formula  symmetry  theory  remark  highest-frequency Γ mode without LO–TO splitting [cm⁻¹]
Fe2NiPt2Rh3  Amm2  PET-OMat-S (machine-learned potential)  without LO-TO splitting  259
CoCuRuTa  Pmmm  GGA-PBEsol  without LO-TO splitting  270